Calculated properties

the reaction Al(C2H5)(dmap)* → Al(C2H5)* + dmap* on Al-terminated NiAl(100), dmap: 1-dimethylamino-2-propoxide; harmonic transition-state theory on rev-vdW-DF2 (remark: this method missed its lab check on barriers); lg(k_fwd/s⁻¹) at 200 °C: 8.6; lg(k_fwd/s⁻¹) at 300 °C: 9.4; lg(k_fwd/s⁻¹) at 400 °C: 9.9; log₁₀(k_−1/s⁻¹), reverse step, per site with θ = 1 for each reacting adsorbate, T = 300 °C: 5.8
amorphous In-Ga-Zn-O (In:Ga:Zn = 3:2:1), O atom (bonded to 2 In and 1 Ga; 3.16 Å from the defect) at an O vacancy holding two H (charge +2; as one H on metal and a hydroxyl; the missing O was bonded to 2 In and 1 Ga; nearest metals In at 2.0 Å, In at 2.1 Å, Ga at 2.8 Å, Ga at 3.0 Å and Ga at 3.4 Å); LAK on r2SCAN geometries (remark: such values missed their lab check; a learned potential made the glass); ¹⁷O C_Q: 3.38 MHz
Cd(OH)(H2O)2-TeH + H2O2 reaction in water (Cd–Te bond oxidation, cluster model of CdTe), 3 additional explicit water molecules, 1 M etchant, stepwise oxidation; LC-ωPBE-D3(BJ)/SMD//B3LYP-D4 (remark: this method missed its lab check; a structure keeps a stray imaginary mode; includes the metal's uptake of water; the metal may hold too few waters); Gibbs energy of the sixth intermediate relative to the separated reactants (with the bond whole and a new group other than water on the metal after the oxidant has split, 25 °C): -186.1 kJ/mol; Gibbs energy of the seventh transition state relative to the separated reactants (Cd-O forms and Cd-Te breaks, 25 °C): -153.4 kJ/mol; Gibbs free energy of the product complex relative to the separated reactants at 25 °C: -170.6 kJ/mol
rearranged form of hydroxylated hexagonal La2O3(0001), with OH, after adsorbing 6.7 HCl per nm², removal of one surface atom as H2O(g), 1.20 nm² cell; r2SCAN+rVV10 (remark: not checked against measurements; a rebuilt layer, which a real surface needn't reach; an upper bound); ΔE_removal at the most favorable site found, with any ligands drawn from the surface: 1.83 eV
monoclinic zirconium dioxide, Ti atom occupying a Zr lattice site, charge -1, spin 1/2, about C1 symmetry, nucleus: Zr with 7 O at 2.06 to 2.29 Å, 3.43 Å from the atom with the most spin; DD-PBE0 on HSE06 geometries; spin density integrated over the atom's Voronoi cell: 0.004 electrons
exit-channel complex of the protolysis PtF6(g) + N2H4(g) → Pt(NH2NH)F5(g) + HF(g), spin triplet; PBE0-D3(BJ)//ωB97X-D3(BJ) (remark: not checked against measurements; strong spin-orbit coupling is left out); 298 K enthalpy referenced to the isolated reactants: -367.4 kJ/mol
Ta diffusion along the Σ11 symmetric tilt grain boundary of fcc Ir with boundary plane (113) and tilt axis [1-10]; r²SCAN (remark: this method missed its lab check); energy barrier for migration along [1-10] of the pair formed by Ta on an Ir site and an Ir vacancy: 1.43 eV; energy barrier for migration along [33-2] of the pair formed by Ta on an Ir site and an Ir vacancy: 2.64 eV
Si(100)-(2×1), with one Cl on each dimer atom, etch step (*Ge)(*Si)(*SiCl)SiCl + Cl(g) → (*Ge)(*SiCl)SiCl2 + *Si• (Cl• breaking the Si-Si back bond; Ge in place of one of the site's Si neighbours), 1.18 nm² cell; r2SCAN+rVV10; Si-Cl distance of the newly formed bond in the product: 2.08 angstrom
F-43m AlP host with sulfur incorporated at 1.56% of the phosphorus lattice positions (3.8×10²⁰ cm⁻³), periodic dopants in the neutral charge state, lattice vectors of the r2SCAN-relaxed undoped host, spin-orbit effects omitted; LAK on r2SCAN geometries (remark: not checked against measurements); height of the Fermi level above the conduction band bottom in the undoped crystal with the same free-electron density and a uniform neutralising background: 0.214 eV
Lu-doped InGaZnO4 (R3m, 6.25% of Ga sites, 7.7×10²⁰ cm⁻³), Ga and Zn ordered into separate layers, periodic impurities in the neutral charge state, lattice vectors from r2SCAN before doping, SOC off; TASK on r2SCAN geometries (remark: not checked against measurements); host-core-aligned shift of the valence band maximum (VBM) with doping: 0.008 eV; valence-band-edge spectral weight after doping: 99 %; fraction of the valence band edge state on lutetium: 0.2 %; change in CBM energy due to doping, with the host atom cores as reference: 0.069 eV; fraction of spectral weight preserved at the conduction band edge: 98 %; Lu contribution to the conduction band minimum: 0.7 %
reaction Ru(tmm)(CO)3(g) + HCHO(g) → Ru(s) + CH3CCH(g) + 1/2 C2H2(g) + 4 CO(g) + 3/2 H2(g), tmm: trimethylenemethane; r2SCAN+rVV10//rev-vdW-DF2 (remark: this method missed its lab check, putting depositions too far uphill); ZPE-uncorrected reaction energy (electronic energies only): 5.89 eV; Gibbs free energy change at 200 °C for gaseous reactants and products each at 1 bar: 1.84 eV; Gibbs free energy change at 300 °C for gaseous reactants and products each at 1 bar: 1.11 eV; Gibbs free energy change at 400 °C for gaseous reactants and products each at 1 bar: 0.38 eV
rhodium silicide (RhSi) [Pnma, no. 62], freestanding 0.77 nm thick membrane with (010) surface orientation, made, 5 atomic layers thick, [001] transport direction, T = 300 K; PBEsol on rescaled r2SCAN geometries (remark: not checked against measurements; functionals differ widely on its moments); ballistic electrical conductance per unit width with a rigid -0.2 eV shift of the Fermi level: 2.34 G₀/nm; ballistic electrical conductance per unit width with a rigid -0.1 eV shift of the Fermi level: 2.55 G₀/nm; ballistic electrical conductance per unit width with a rigid +0.1 eV shift of the Fermi level: 3.82 G₀/nm; ballistic electrical conductance per unit width with a rigid +0.2 eV shift of the Fermi level: 3.03 G₀/nm
amorphous In-Ga-Zn-O (In:Ga:Zn = 4:1:1), O atom (bonded to 1 In and 2 Ga; to 2 In and 2 Ga without the defect; 3.42 Å from the defect) at interstitial H (charge -1; as a hydroxyl; nearest metals Zn at 2.4 Å, In at 2.6 Å, In at 2.7 Å, In at 3.0 Å and In at 3.3 Å); r²SCAN (remark: such values missed their lab check; a learned potential made the glass; metals trap two of the electrons, and in HSE06 such forms are almost never as stable as charge +1; includes a lasting rearrangement of the glass); ¹⁷O C_Q: 3.58 MHz; electric field gradient asymmetry parameter: 0.84
tetragonal P42/nmc ZrO2 with Al substituting 12.5% of the cation sites and charge-compensating vacancies on 3.12% of the O sites, epitaxially strained to the (001) plane of the polar phase at +2% biaxial strain, in its own lowest-energy orientation, single Zr28Al4O62 SQS; HSE06 on r2SCAN+rVV10 geometries (remark: not checked against measurements; the tetragonal cell is distorted, and is tetragonal only on average); calculated E_gap (counting any defect levels): 5.3 eV
α-quartz SiO2(0001) with 9.7 geminal silanols per nm², after 6.3 exchanges per nm² of OH for F, one impact of a neutral 50 eV Ar atom, incident along the normal, on a line that passes 0.42 Å from F at the top and 1.70 Å from H 0.1 Å below the top, slab at 0 K, depths below the host's highest atom, negative above it; r2SCAN molecular dynamics (remark: the total energy wasn't well conserved; one trajectory, not a mean); kinetic energy of the substrate at t = 250.8 fs: 15.11 eV; kinetic energy of the substrate at t = 454.1 fs: 9.46 eV
molybdenum (Mo) [Im-3m, no. 229], decohesion at a (100) layer of cadmium atoms substituting for molybdenum, Cd coverage 2.52 atoms nm⁻² or 1 per 4 primitive 1×1 cells, no net cell charge, cleavage through a 1.58 Å interlayer gap; PBEsol on rescaled r2SCAN geometries (remark: the same calculation in r2SCAN missed its lab check; may be of another magnetic state); change in relaxed cleavage energy per cadmium atom (energy of segregation from the crystal to the cleaved surface, negative means embrittlement): -3.10 eV; relative shift of the relaxed separation work from the pure-crystal value: -17.9 %
F-43m GaSb host with silicon incorporated at 3.12% of the gallium lattice positions (5.5×10²⁰ cm⁻³), non-SOC calculation, ordered array of charge-neutral dopants, undoped r2SCAN+rVV10 cell parameters; TASK on r2SCAN geometries (remark: not checked against measurements); zone-folding-corrected Fermi velocity ratio vF(doped)/vF(undoped band): 0.98; spectral weight retained by the unfolded band at EF: 85 %; projection of the band onto Si atoms at the Fermi surface: 5.0 %; fraction of the band on the replaced host atom prior to doping, at the Fermi surface: 1.5 %
alpha-quartz GeO2 [P3121], P on Ge's site next to a vacancy of O, charge -1, C1 symmetry; PBEsol at r2SCAN's lattice; minimum P-O bond distance at the defect site: 1.492 angstrom
[Sc(C6H4O2)(H2O)4]+ in aqueous media, octahedral, singlet, ligand bound by 2 phenolic O; ligand, in any protonation state: catecholate; B3LYP-D4/C-PCM with no outer waters; highest harmonic frequency: 3832 cm⁻¹
titanium carbide (TiC) [Fm-3m, no. 225], Ga dissolved, element-rich limits at μi = μi(pure element) or where a vacancy formation energy reaches zero, other compounds neglected; optB86b-vdW on r2SCAN geometries (remark: the same calculation in r2SCAN missed its lab check); equilibrium activation energy for diffusion by the C vacancy mechanism, relative to its most stable site (Ti-rich limit): 2.64 eV; activation energy for C-vacancy-mediated diffusion at equilibrium under C-rich conditions, referenced to the most stable site: 3.50 eV
amorphous In-Ga oxide (In:Ga = 2:1), O atom (bonded to 4 In; 3.20 Å from the defect) at interstitial H (charge +1; as a hydroxyl; nearest metals Ga at 2.6 Å, In at 2.7 Å, In at 2.8 Å, In at 2.8 Å and Ga at 3.1 Å); r²SCAN (remark: not checked against measurements; a learned potential made the glass; without the cell's charged background, about 0.2 eV higher per unit of positive charge; with the core hole its sign may differ); initial-state contribution to the O 1s binding energy shift from the average over O atoms in the defect-free film: 0.04 eV; initial-state chemical shift of the O 1s XPS binding energy from the same atom's defect-free value: 0.08 eV
S diffusion into the Cu(100) surface, S coverage 1.7 nm⁻², inward, lowest-energy surface site → lowest-energy site at 2.15–4.3 Å depth; BEEF-vdW + harmonic transition-state theory on rescaled rev-vdW-DF2 geometries and vibrations (remark: not checked against measurements; the saddle leads to a state with a displaced host atom); log₁₀ rate constant (s⁻¹) at 200 °C: -29.2; log₁₀ rate constant (s⁻¹) at 300 °C: -21.9; log₁₀ rate constant (s⁻¹) at 400 °C: -16.8
pre-reaction complex of the gas-phase insertion CuI + SiCl2 → Cu(SiCl2I), spin multiplicity 1; ωB97X-D3(BJ); S − ΣS(free reactants) at 298 K, 1 bar: -147.0 J/(mol K); overall charge on the first reactant's atoms by Hirshfeld (stockholder) partitioning: -0.17 e
baddeleyite-type hafnia, Nb-S pair (Nb_Hf–S_O), charge 0, spin 1/2, on the O site with 3 Hf at a mean 2.08 Å, about C1 symmetry, nucleus: O with 2 Hf at 2.07 to 2.08 Å and 1 Nb at 2.09 Å, 2.09 Å from the atom with the most spin; r2SCAN on HSE06 geometries; spin density integrated over the atom's Voronoi cell: 0.039 electrons